HSE06 ΔSCF on r2SCAN geometries run on a-InGaZnO (In:Ga:Zn = 1:3:2), metal with a share of the trapped electrons at interstitial H (charge -1; with two electrons trapped on metals) (remark: not checked against measurements; a learned potential made the glass; some sites include a lasting rearrangement of the glass; most sites are probably less stable than at charge +1) finished: scatter (1σ) of the core-level Ga 2p binding-energy shift (over 20 sites where that is Ga) = 0.30 eV, scatter (1σ) of the core-level Zn 2p binding-energy shift (over 6 sites where that is Zn) = 0.28 eV
HSE06 ΔSCF on r2SCAN geometries run on a-InGaZnO (In:Ga:Zn = 2:1:3), metal with a share of the trapped electrons at an O vacancy holding one H (charge -1; with two electrons trapped on metals) (remark: not checked against measurements; a learned potential made the glass; most sites may ionize in a larger cell; some sites include a lasting rearrangement of the glass; most sites are probably less stable than at charge +1) finished: scatter (1σ) of the core-level Ga 2p binding-energy shift (over 6 sites where that is Ga) = 0.30 eV
r2SCAN ΔSCF run on a-InGaZnO (In:Ga:Zn = 1:3:6), nearest metal to an H on metal at an O vacancy holding one H (charge -1; with two electrons trapped on metals) (remark: not checked against measurements; a learned potential made the glass; most sites may ionize in a larger cell; most sites are probably less stable than at charge +1) finished: scatter (1σ) of the core-level Ga 2p binding-energy shift (over 11 sites where that is Ga) = 0.25 eV
HSE06 ΔSCF on r2SCAN geometries run on a-InGaZnO (In:Ga:Zn = 5:1:3), nearest metal to an H on metal at an O vacancy holding one H (charge +1) (remark: not checked against measurements; a learned potential made the glass) finished: scatter (1σ) of the core-level Ga 2p binding-energy shift (over 5 sites where that is Ga) = 0.26 eV
LAK ΔSCF on r2SCAN geometries run on low-density amorphous structure of InGaZnO4 at 4.75 grams per cubic centimetre, metal with a share of the trapped electrons at interstitial H (charge -1; with two electrons trapped on metals) (remark: not checked against measurements; a learned potential made the glass; some sites may ionize in a larger cell; some sites aren't minima in HSE06; most sites include a lasting rearrangement of the glass; most sites are probably less stable than at charge +1) finished: scatter (1σ) of the core-level Ga 2p binding-energy shift (over 6 sites where that is Ga) = 0.23 eV
LAK ΔSCF on r2SCAN geometries run on amorphous Ga-Zn oxide (Ga:Zn = 1:2), metal with a share of the trapped electrons at interstitial H (charge -1; with two electrons trapped on metals) (remark: not checked against measurements; a learned potential made the glass; some sites may ionize in a larger cell; some sites aren't minima in HSE06; most sites include a lasting rearrangement of the glass; most sites are probably less stable than at charge +1) finished: scatter (1σ) of the core-level Ga 2p binding-energy shift (over 18 sites where that is Ga) = 0.35 eV